compound & symmetry & case & functional & remark & result \\
\hline
bare Pt(111) & - & ordered monolayer of the carboxylic acid C7HF5O2 (R-COOH → RCOO* + ½ H2, R = pentafluorophenyl), 3.75 molecules per nm², 2 per cell & rev-vdW-DF2 & this kind of calculation missed its lab check; such changes were mostly too negative & change in work function on coating -0.37 eV \\
nitrogen on the oxygen site near the interface of a-SiO2 on a-InGaZnO4 & - & 1.1 Å from interface 2 on the amorphous InGaZnO4 side & TASK & one site in one model; shallow levels aren't counted; the defect moves or rebonds away from this site; includes a wider rearrangement of the stack; a more oxidized form may be more stable; a charge that is stable in HSE06 wasn't tried in r2SCAN & stable charge with the Fermi level at the VBM of amorphous InGaZnO4 5 e; stable charge with the Fermi level at the CBM of amorphous InGaZnO4 -1 e \\
amorphous mixed oxide of indium, gallium and zinc in the atomic proportions 1:4:1 & - & Ga atom (bonded to 6 O at 1.92 to 2.26 Å), defect-free quenched configuration #8 & r²SCAN with semicore states & such values missed their lab check; a learned potential made the glass & quadrupole coupling C_Q of ⁷¹Ga 21.4 MHz \\
Sc(MeCp)3 adsorbed on Al/Sc-terminated Al3Sc(111) precovered with 2.5 CH3CH(CH2)CH3 per nm² & - & A = 2.03 nm² & rev-vdW-DF2 & - & shortest bond from adsorbate C to surface Sc 2.50 Å; longest Sc-C bond length within the adsorbate 2.54 Å; longest C-C bond length within the adsorbate 1.50 Å \\
amorphous In-Ga-Zn oxide (In:Ga:Zn = 2:3:1) & - & O atom (bonded to 3 Ga; 2.92 Å from the defect) at an O vacancy holding two H (charge +2; as one H on metal and a hydroxyl; the missing O was bonded to 2 In and 2 Ga; nearest metals Ga at 1.9 Å, Ga at 2.4 Å, In at 2.5 Å, In at 3.0 Å and In at 3.4 Å) & r²SCAN & not checked against measurements; a learned potential made the glass; without the cell's charged background, about 0.2 eV higher per unit of positive charge; with the core hole its sign may differ & initial-state O 1s binding-energy shift (relative to its element's mean in the defect-free film) 0.87 eV; initial-state O 1s binding-energy shift (relative to the same atom without the defect) 0.34 eV \\
Al+Mo co-substituted HfO2 with the tetragonal P42/nmc structure (cation-site fractions: 12.5% Al, 6.25% Mo) & - & σ = 0, single SQS configuration, Hf26Al4Mo2O64 & LDA & the same calculation in r2SCAN+rVV10 missed its lab check; the tetragonal cell is distorted, and is tetragonal only on average & mean static permittivity (at fixed strain) 30.4; lowest principal static permittivity (at fixed strain) 19.6; middle principal static permittivity (at fixed strain) 31.7; highest principal static permittivity (at fixed strain) 40.0 \\
β-gallium oxide & No. 12 & vacancy-S pair (V_Ga–S_O), charge 0, spin 1/2, on the Ga site with 4 O at a mean 1.84 Å and the O site with 3 Ga at a mean 1.87 Å, about C1 symmetry, nucleus: Ga with 6 O at 1.95 to 2.13 Å, 3.43 Å from the atom with the most spin & HSE06 & a lower, rearranged state exists; the isotropic part lacks core polarization & principal ⁶⁹Ga hyperfine value (smallest in size) -27.1 MHz; principal ⁶⁹Ga hyperfine value (middle in size) -27.5 MHz; principal ⁶⁹Ga hyperfine value (largest in size) -27.8 MHz \\
In substituted at the Ti position in non-crystalline Ti42Si8N50 & - & site-averaged & r²SCAN & not checked against measurements; a learned potential made the glass; some hops differ from the host atom's; sites were chosen for an easy hop of the host's atom & binding energy to a neighbouring Ti vacancy (positive if they attract) 0.39 eV \\
4H-silicon carbide & - & vanadium on the Si site adjacent to a Si-on-C antisite defect, 4H polytype, charge -1, spin 1, on the quasi-cubic site of C and the quasi-cubic site of Si, about C3v symmetry, nucleus: Si with 4 C at 1.83 to 1.94 Å and 1 V at 2.64 Å, 2.64 Å from the atom with the most spin, mean of 3 alike & HSE06 & the isotropic part lacks core polarization & isotropic ²⁹Si hyperfine coupling a -8.70 MHz; axial ²⁹Si hyperfine coupling b (A∥ = a + 2b) -0.40 MHz \\
Ta5N6 & No. 193 & vanadium on the Ta site, energetically preferred site among the inequivalent ones & r²SCAN & - & Bader charge of V 1.55 e; magnetic moment of V 1.96 μB; relaxation volume -1.8 Å³; shortest V-N distance 2.14 Å \\
amorphous Ga-Zn oxide (Ga:Zn = 2:1) & - & Ga atom (bonded to 4 O; 3.24 Å from the defect) at an O vacancy with one H 2.2 Å away (charge -1; as H on metal; the missing O was bonded to 2 Ga and 1 Zn; the metals nearest to the vacant site are Ga at 1.2 Å, Zn at 1.9 Å, Ga at 2.4 Å, Ga at 2.7 Å and Zn at 3.1 Å) & HSE06 on r²SCAN geometries & such values missed their lab check; a learned potential made the glass; metals trap two of the electrons; the sign means little, as η is near 1 & quadrupole coupling C_Q of ⁷¹Ga -14.4 MHz \\
gaseous CoBr(CO) & - & name: bromo(carbonyl)cobalt & G0W0@ωB97X-D3(BJ)//ωB97X-D3(BJ) & not checked against measurements & binding energy of occupied level 7 (counted from the highest, with levels of like energy grouped) 11.0 eV; binding energy of occupied level 8 (counted from the highest, with levels of like energy grouped) 11.4 eV; binding energy of occupied level 9 (counted from the highest, with levels of like energy grouped) 11.6 eV; binding energy of occupied level 10 (counted from the highest, with levels of like energy grouped) 11.9 eV; binding energy of occupied level 11 (counted from the highest, with levels of like energy grouped) 16.9 eV; binding energy of occupied level 12 (counted from the highest, with levels of like energy grouped) 17.0 eV \\
c-silicon & - & C-Zn pair (C_i–Zn_Si), net magnetization 0 μB (q = 0), 1 μB (q = -1), metastable geometry for q = -1 & HISS & it has rearranged away from the named sites; the same atoms are lower as another defect; one charge would lose its carrier to a band; such values missed their lab check & vertical photoionization energy (electron release from charge -1) 0.06 eV; vertical emission energy if radiative (hole capture at charge -1) 1.36 eV \\
h-boron nitride & - & B-on-N antisite defect, at the measured lattice, charge +1, spin 1/2, about C1 symmetry, nucleus: B with 3 N at 1.44 to 1.46 Å, 3.83 Å from the atom with the most spin & HSE06 & the state is in doubt & quadrupole coupling eQVzz/h of ¹¹B 3.66 MHz; field-gradient asymmetry η 0.14; net spin on the atom (in its Voronoi cell) 0.013 electrons; net s spin on the atom (in its PAW sphere) 0.002 electrons; net p spin on the atom (in its PAW sphere) 0.009 electrons \\
displacement of 3 H2O from aqueous [Ga(H2O)6]³⁺ by one C5H7NO4²⁻ ion to form [Ga(C5H7NO4)(H2O)3]⁺ & - & ligand, in any protonation state: L-glutamate & r²SCAN-D4/SMD//B3LYP-D4 with no outer waters & the same calculation in ωB97M-V/SMD missed its lab check; the method's mean absolute error on like measurements is 10.1 log units & log10 of the binding constant at 25 °C 31.4 \\
(101) surface of α-cristobalite SiO2 with 4.9 Q³ silanols per nm² & - & reaction O-H* + InMe2(dmp) → O-InMe(dmp)* + CH4 (first ligand exchange; dmp = 3-dimethylaminopropyl), simulation cell of area 1.63 nm² & r²SCAN+rVV10 & - & zero-point correction to the activation barrier (from the adsorbed state) -0.11 eV; zero-point correction to the transition-state energy (relative to the separated reactants) -0.09 eV; zero-point correction to the adsorption energy before reaction 0.03 eV; zero-point correction to the reaction energy (from the separated reactants to the separated products) 0.00 eV \\
amorphous Si3N4 with 4.3 NH2/nm² and 4.3 NH/nm² & - & band of the Si-N stretch of NH2 bonded to Si (2 modes per cell) at the reacting site after the step N-H* + Hf(NMe2)4 → N-Hf(NMe2)3* + HNMe2, simulation cell of 1.2 nm² & rev-vdW-DF2 & not checked against measurements; one small patch, and a learned potential made the glass; the product may have lower forms & infrared intensity (per cell, field normal to the surface) 26 km/mol \\
bare (111)-oriented nickel surface & - & ordered monolayer of the carboxylic acid C13H23F3O2 (R-COOH → RCOO* + ½ H2, R = 12,12,12-trifluorododecyl), coverage 3.85 molecules nm⁻², 1 per surface cell & rev-vdW-DF2 & this kind of calculation missed its lab check; such changes were mostly too negative & change in work function on coating -0.56 eV \\
gaseous c-C4H7F & - & name: fluorocyclobutane & G0W0@ωB97X-D3(BJ)//ωB97X-D3(BJ) & - & binding energy of occupied level 7 (counted from the highest, with levels of like energy grouped) 15.8 eV; binding energy of occupied level 8 (counted from the highest, with levels of like energy grouped) 17.2 eV; binding energy of occupied level 9 (counted from the highest, with levels of like energy grouped) 17.7 eV; binding energy of occupied level 10 (counted from the highest, with levels of like energy grouped) 19.3 eV \\
amorphous indium zinc oxide with an atomic In:Zn ratio of 5:1 & - & In atom (bonded to 5 O; to 6 O without the defect; 2.47 Å from the defect) at an O vacancy with one H 2.8 Å away (charge -1; as H on metal; the missing O was bonded to 2 In and 1 Zn; the metals nearest to the vacant site are In at 1.8 Å, Zn at 1.9 Å, In at 2.5 Å, Zn at 2.7 Å and In at 3.6 Å) & r²SCAN & such values missed their lab check, which had only other elements; a learned potential made the glass; it may ionize in a larger cell; metals trap two of the electrons, and in HSE06 such forms are almost never as stable as charge +1 & quadrupole coupling C_Q of ¹¹⁵In -281 MHz; field-gradient asymmetry η 0.52 \\
O vacancy with 2 H atoms added near the interface between HfO2 and Si(001) & - & 6.5 Å from the upper (001) face of Si, interface 1, into amorphous HfO2 & HSE06 & one site in one model; the passivant doesn't stay bonded at the defect; its depth differs with its charge; this method missed its lab check & isotropic Hf-177 hyperfine coupling of the atom with the most spin (charge state +3) 111.7 MHz \\
OH⁻-induced cleavage of the Si-C bond of SiF3-CH2F in water (cluster model of an as-deposited or plasma-treated low-k film) & - & associative attack at 1 molar etchant, with 3 more water molecules included explicitly & ωB97M-V/SMD//B3LYP-D4 & this method missed its lab check & Gibbs energy barrier at 25 °C (largest rise from the reactants or any minimum reached first) 136.4 kJ/mol; log10 of the Eyring rate per bond in s⁻¹ (25 °C, 1 mol/L of etchant) -11.1; log10 of the second-order Eyring rate constant per bond in L mol⁻¹ s⁻¹ (25 °C, dilute limit) 3.6 \\
non-polar orthorhombic (Pbcn) HfO2 with N on 3.12% of the anion sites and compensating vacancies on 1.56% of the O sites & - & coherent with the polar phase's (001) plane at -2% biaxial strain, in its own energetically preferred orientation, Hf32O61N2 simulation cell & PBEsol & not checked against measurements & shortest edge of the pseudocubic cell 4.919 Å; middle edge of the pseudocubic cell 5.120 Å; longest edge of the pseudocubic cell 5.717 Å \\
3C-gallium phosphide & - & Zr on the Ga site, charge -1, spin 1, about Td symmetry, nucleus: Ga with 4 P at 2.35 to 2.36 Å, 7.72 Å from the atom with the most spin, mean of 12 alike & HSE06 & the isotropic part lacks core polarization & principal ⁶⁹Ga hyperfine value (smallest in size) 4.66 MHz; principal ⁶⁹Ga hyperfine value (middle in size) 4.69 MHz; principal ⁶⁹Ga hyperfine value (largest in size) 5.20 MHz \\
niobium diboride & No. 191 & K on the Nb site & r²SCAN & not checked against measurements; the ideal crystal is unstable in this method & solution energy (against bulk K and bulk Nb) 5.33 eV \\
parallel-plate capacitor of wurtzite-type Al0.67Sc0.33N(0001) with both Au(001) plates grounded & - & monodomain ferroelectric 8 cation layers thick, fcc Au strained to be commensurate with it, less abundant cation ordered into zigzag chains, sharp interfaces & PBEsol on r²SCAN+rVV10 geometries & the same calculation in HSE06 missed its lab check & electron barrier (interface that the polarization points away from) 1.69 eV; electron barrier (interface that the polarization points toward) 1.13 eV; hole barrier (interface that the polarization points away from) 0.91 eV; hole barrier (interface that the polarization points toward) 1.47 eV \\
C & Fd-3m & Hf on C's site, charge -1, spin 1/2, about D2d symmetry, nucleus: C with 3 C at 1.49 Å and 1 Hf at 1.92 Å, 1.92 Å from the atom with the most spin, mean of 4 alike & r²SCAN on HSE06 geometries & in a test radical the isotropic part was over 25% off the all-electron value & isotropic ¹³C hyperfine coupling a -7.42 MHz; axial ¹³C hyperfine coupling b (A∥ = a + 2b) -0.42 MHz \\
bare (110)-oriented molybdenum surface & - & C atom (bonded to H, 2 C and Ni) of intact adsorbed NiCp2, surface coverage 0.89 nm⁻² & PBEsol ΔSCF on r²SCAN+rVV10 geometries & its lab check passed, but had no case like this; partly dissociated, with a bond stretched by over 18%; at best metastable, as a reacted form is lower & core-level C 1s binding energy (from the Fermi level, calibrated to one measured line) 284.24 eV \\
the reaction Si3H8* → SiH3SiH2* + SiH3* on Ni/Si-terminated NiSi(111) precovered with 1.9 acac per nm² & - & 1.54 nm² cell, acac: acetylacetonate & r²SCAN+rVV10//rev-vdW-DF2 & the same calculation in rev-vdW-DF2 missed its lab check on clean surfaces' barriers; the surface itself rearranges; only an estimate, as no saddle converged & reverse activation barrier from the separately adsorbed products 1.84 eV; energy of the transition state relative to the gas-phase reactant -0.08 eV \\
amorphous gallium zinc oxide with an atomic Ga:Zn ratio of 5:1 & - & O atom (bonded to 3 Ga; 3.67 Å from the defect) at an O vacancy (charge +2; the missing O was bonded to 3 Ga; nearest metals Ga at 1.8 Å, Ga at 2.0 Å, Ga at 2.4 Å, Ga at 3.2 Å and Ga at 3.2 Å) & LAK on r²SCAN geometries & such values missed their lab check; a learned potential made the glass & quadrupole coupling C_Q of ¹⁷O 5.00 MHz \\
baddeleyite-type hafnium oxide & - & Ti-Mg pair (Ti_Hf–Mg_Hf), net spin moment: 0 μB for charge -2, 1 μB for charge -3 & DD-r²SCAN & the pair isn't bound at some charges; such values missed their lab check & relaxation energy (charge -2, from the geometry of charge -3) 1.09 eV; Huang Rhys factor (charge -2, from the geometry of charge -3) 19; effective phonon energy (charge -2, along the -2/-3 configuration coordinate) 53 meV; relaxation energy (charge -3, from the geometry of charge -2) 1.12 eV; Huang Rhys factor (charge -3, from the geometry of charge -2) 20; effective phonon energy (charge -3, along the -2/-3 configuration coordinate) 50 meV \\
rupture of the Si–N linkage of the SiF2-NH moiety in a ring-shaped silicon nitride model cluster, SiF2NH(SiH2NH), by HF in water & - & associative attack at 1 molar etchant, with 3 more water molecules included explicitly & r²SCAN-D4/SMD//B3LYP-D4 & this method missed its lab check & Gibbs energy of the reactant complex relative to the separated reactants (25 °C) 27.8 kJ/mol; Gibbs energy of the first transition state relative to the separated reactants (Si-F forms and H transfer, 25 °C) 25.8 kJ/mol; Gibbs energy of the first intermediate relative to the separated reactants (adduct, 25 °C) 7.1 kJ/mol; Gibbs energy of the second intermediate relative to the separated reactants (adduct, 25 °C) -76.6 kJ/mol; Gibbs energy of the product complex relative to the separated reactants (25 °C) -141.1 kJ/mol \\